Simulation summary

Q: What does PET-MAD-S 1.6 (machine-learned potential) give for the scandium rhodium arsenide ScRhAs [Pnma]?
A: The lowest optical phonon frequency at Γ (imaginary shown as negative) is 84.59 cm^-1.

Q: What does MACE-MPA-0 (machine-learned potential) give for the barium hafnium selenide BaHfSe3 [Cmcm]?
A: The lowest optical phonon frequency at Γ (imaginary shown as negative) is 23.57 cm^-1.

Q: What does SevenNet-0 (machine-learned potential) give for intermetallic Nb4Pt [C2/m]?
A: The lowest optical phonon frequency at Γ (imaginary shown as negative) is 66.04 cm^-1.

Task: estimate the PBEsol result for intermetallic Mg3La4Sc [P4/mmm].
Answer: lowest optical phonon frequency at Γ (imaginary shown as negative) 50.15 cm^-1

Q: What does MACE-MPA-0 (machine-learned potential) give for the tungsten titanium silicide WTiSi2 [Pmn2_1] (remark: doubtful: it relaxed to a cell whose proportions differ from the given one's by over 8%)?
A: The lowest optical phonon frequency at Γ (imaginary shown as negative) is 103.0 cm^-1.

Task: estimate the MACE-MPA-0 (machine-learned potential) result for YCo2Ge2 [P4/nmm].
Answer: lowest optical phonon frequency at Γ (imaginary shown as negative) 77.18 cm^-1

Q: What does PET-MAD-S 1.6 (machine-learned potential) give for intermetallic TaW4Mo5 [P4/mmm]?
A: The lowest optical phonon frequency at Γ (imaginary shown as negative) is 52.27 cm^-1.

Q: What does PBEsol give for IrPdSi2 [Pmc21]?
A: The lowest optical phonon frequency at Γ (imaginary shown as negative) is 93.02 cm^-1.

Q: What does rVV10 give for the niobium tin platinum sulfide NbSn2PtS8 [P2/m]?
A: The lowest optical phonon frequency at Γ (imaginary shown as negative) is -70.23 cm^-1.

Task: estimate the PBEsol result for Mg3Y3CuZn2 [P-62m].
Answer: lowest optical phonon frequency at Γ (imaginary shown as negative) 94.34 cm^-1

Task: estimate the EAM (force field) result for intermetallic Fe2PdNi [I4/mmm].
Answer: lowest optical phonon frequency at Γ (imaginary shown as negative) 145.4 cm^-1

Task: estimate the LDA result for MgSeO4 [I-4].
Answer: lowest optical phonon frequency at Γ (imaginary shown as negative) 98.60 cm^-1

Task: estimate the PET-OMat-S (machine-learned potential) result for the magnesium vanadium aluminum carbide MgV4AlC2 [P-6m2].
Answer: lowest optical phonon frequency at Γ (imaginary shown as negative) 83.92 cm^-1

Task: estimate the MACE-MPA-0 (machine-learned potential) result for the lanthanum bismuth oxide LaBiO4 [C2/c].
Answer: lowest optical phonon frequency at Γ (imaginary shown as negative) 88.05 cm^-1

Task: estimate the CHGNet 0.3.0 (machine-learned potential) result for the strontium vanadium oxide Sr2V2O7 [C2/m].
Answer: lowest optical phonon frequency at Γ (imaginary shown as negative) 60.37 cm^-1

Task: estimate the PBEsol result for Pd8Te [I4/mmm].
Answer: lowest optical phonon frequency at Γ (imaginary shown as negative) 78.93 cm^-1

Q: What does MACE-MPA-0 (machine-learned potential) give for ZrSi2O6 [C2/c]?
A: The lowest optical phonon frequency at Γ (imaginary shown as negative) is 98.77 cm^-1.

Q: What does rVV10 give for MnNiS4 [C2/m]?
A: The lowest optical phonon frequency at Γ (imaginary shown as negative) is 117.1 cm^-1.

Q: What does PET-OMat-S (machine-learned potential) give for MnAlB [C2/m]?
A: The lowest optical phonon frequency at Γ (imaginary shown as negative) is 242.1 cm^-1.

Q: What does MACE-MPA-0 (machine-learned potential) give for MgPtPd4 [Cmmm]?
A: The lowest optical phonon frequency at Γ (imaginary shown as negative) is 96.49 cm^-1.

Task: estimate the PET-MAD-S 1.6 (machine-learned potential) result for intermetallic TiBi4 [C2/c].
Answer: lowest optical phonon frequency at Γ (imaginary shown as negative) 30.02 cm^-1

Task: estimate the PBEsol result for intermetallic Co3AgCu2 [P3m1].
Answer: lowest optical phonon frequency at Γ (imaginary shown as negative) 57.55 cm^-1

Q: What does PBEsol give for Ti6C3O2 [C2/m]?
A: The lowest optical phonon frequency at Γ (imaginary shown as negative) is 252.7 cm^-1.

Q: What does MACE-MPA-0 (machine-learned potential) give for intermetallic AuCuIn4 [P4/mmm]?
A: The lowest optical phonon frequency at Γ (imaginary shown as negative) is 57.56 cm^-1.

Task: estimate the r2SCAN result for SrMnZrN3 [P21/m] (remark: doubtful).
Answer: lowest optical phonon frequency at Γ (imaginary shown as negative) 91.34 cm^-1

Task: estimate the EAM (force field) result for FePdNi3 [P-1].
Answer: lowest optical phonon frequency at Γ (imaginary shown as negative) 107.7 cm^-1

Task: estimate the MACE-MPA-0 (machine-learned potential) result for intermetallic ScHfCuGa [F-43m].
Answer: lowest optical phonon frequency at Γ (imaginary shown as negative) 59.42 cm^-1

Q: What does PET-MAD-S 1.6 (machine-learned potential) give for SrCaNF [R3m]?
A: The lowest optical phonon frequency at Γ (imaginary shown as negative) is 127.4 cm^-1.

Q: What does SevenNet-0 (machine-learned potential) give for intermetallic SrIrZn2 [R-3m]?
A: The lowest optical phonon frequency at Γ (imaginary shown as negative) is 49.73 cm^-1.

Task: estimate the PBEsol result for Cs2SnCl2I2 [I4/mmm].
Answer: lowest optical phonon frequency at Γ (imaginary shown as negative) 25.46 cm^-1

Task: estimate the PET-MAD-S 1.6 (machine-learned potential) result for the magnesium silicide Mg3Si2 [P4_32_12].
Answer: lowest optical phonon frequency at Γ (imaginary shown as negative) 78.81 cm^-1

Q: What does MACE-MPA-0+D3(BJ) (machine-learned potential) give for Zr3Ti2S10 [C2/m]?
A: The lowest optical phonon frequency at Γ (imaginary shown as negative) is 42.60 cm^-1.